formula	symmetry	functional	average DOS within approximately ±0.4 eV of the Fermi level [states/eV per atom]	ħω_p (directional average) [eV]	orientationally averaged ρλ figure of merit [10⁻¹⁶ Ω m²]	measured
Ag	Fm3̄m, #225	PBE	0.301	8.988	8.667	plasma energy 9 eV (approximate, Drude plasma energy)